With PBEsol, we obtain for WLuBa2O6 (P4/mmm, no. 123) (uniaxial strain ∥ [100]: -1%) an electronic DOS in a window of about ±0.2 eV centered on the Fermi energy of 0.277 states/eV per atom, an energy relative to the unstrained structure of 1.465 meV atom⁻¹ and a uniaxial stress (tension positive) of -2.963 GPa. With HSEsol, we obtain for Fe2RuCrP4 (Pm, no. 6) a magnetization M of 0.42 μ_B/atom. Calculations on Co4Ti3 (I4/mmm, no. 139) with LAK (remark: doubtful: it includes the strain energy of another functional's geometry) yield a formation energy of -0.21 eV/atom. Calculations on ordered Zr0.2Ti0.8Se2 (P-3m1, no. 164) (lattice fixed to that of ZrTi4S10) with r2SCAN yield an electronic DOS in a window of about ±0.4 eV centered on the Fermi energy of 0.283 states/eV per atom. Calculations on AlTaK2O6 (P4/mmm, no. 123) (ordered P4/mmm structure with 33% unlike-atom pairs) with MACE-MPA-0 (machine-learned potential) yield a volume of 12.6 Å³ per atom. With MACE-MPA-0 (machine-learned potential), we obtain for RhCo2Cu2Al5 (C2/m) (remark: without LO-TO splitting) a highest optical phonon frequency at Γ of 349 cm⁻¹. Calculations on Cu4CdS5 (I-4, no. 82) (lattice fixed to that of MnCu4S5) with BEEF-vdW yield an electronic DOS in a window of about ±0.2 eV centered on the Fermi energy of 0.730 states/eV per atom. Calculations on CdSr2O2I2 (C2/m, no. 12) (lattice fixed to that of Sr2ZnO2I2) with PBEsol yield a θD^el of 208.0 K. With PBEsol, we obtain for ordered Zn0.4Cd0.6S0.2Se0.8 (Imm2, no. 44) a formation energy of -0.61 eV/atom. Calculations on NiMoV2 (P4/mmm, no. 123) (pressurized to 3 GPa) with HSE06 yield an electronic DOS in a window of about ±0.2 eV centered on the Fermi energy of 0.904 states/eV per atom. With r2SCAN, we obtain for ordered PbCd3Se3.5S0.5 (Cm, no. 8) a formation energy of -0.64 eV/atom. Calculations on RhLiCs2F6 (Fm-3m, no. 225) (lattice fixed to that of Rb2LiRhF6) with HSE06 yield a calculated Eg^dir of 4.462 eV and a median optical excitation energy of 14.77 eV. With PBEsol, we obtain for Bi2AlSr (P4/mmm, no. 123) an electronic DOS in a window of about ±0.2 eV centered on the Fermi energy of 0.405 states/eV per atom, an average electron speed at the Fermi level of 8.434 10⁵ m/s, a GH of 18.84 GPa, an E_VRH of 49.56 GPa, a C11 of 66.41 GPa and a C12 of 41.82 GPa. Calculations on RhSrH6 (R-3m, no. 166) with PBEsol yield an electronic DOS in a window of about ±0.2 eV centered on the Fermi energy of 0.689 states/eV per atom. Calculations on NiMg2 (I4/mcm, no. 140) with PET-OMat-S (machine-learned potential) yield a GH of 28.68 GPa, an E_VRH of 74.34 GPa, a ΔE relative to P6222 of 7.12 meV atom⁻¹, a VRH Poisson's ratio of 0.296, an isotropic aggregate VP of 5.337 km s⁻¹ and a vt (polycrystal) of 2.872 km s⁻¹. With TM, we obtain for C24H22N2O4 (P-1, no. 2) (remark: doubtful) an orientationally averaged effective hole mass (harmonic average) of 3.109 m0. Calculations on PdNbSi (Pnma, no. 62) (+2.4% equibiaxial strain in (010)) with HSE06 yield an electronic DOS in a window of about ±0.4 eV centered on the Fermi energy of 0.420 states/eV per atom, an energy relative to the unstrained structure of 10.60 meV atom⁻¹ and a mean biaxial stress (tension positive) of 4.523 GPa. Calculations on C2N2O6S2 (C2/c, no. 15) with HSE06+D3(BJ) (remark: without LO-TO splitting) yield a highest optical phonon frequency at Γ of 1783 cm⁻¹. With HSE06, we obtain for ZnCd2SSe2 (Cmc21, no. 36) (uniaxial strain ∥ [100]: +1.2%) a calculated Eg^dir of 2.007 eV, an energy relative to the unstrained structure of 0.569 meV atom⁻¹ and a uniaxial stress (tension positive) of 0.674 GPa. Calculations on Fe3Pt (P4/mmm) with r2SCAN (remark: doubtful: it includes the strain energy of another functional's geometry) yield a ΔE relative to P2/m of -20.48 meV atom⁻¹. With SCAN, we obtain for H4Pb2CuO4Br2 (P4mm) a magnetization M of 0.08 μ_B/atom. Calculations on Pt6Te5S (R32, no. 155) with PBEsol (remark: without LO-TO splitting) yield a highest optical phonon frequency at Γ of 168 cm⁻¹. Calculations on C16H4Cl4N4 (P-1, no. 2) (pressurized to 1.5 GPa) with MVS yield a calculated Eg^dir of 1.759 eV. Calculations on Ga4Al2PSb5 (P3m1) with PET-OMAD-S (machine-learned potential) yield a volume of 27.1 Å³ per atom.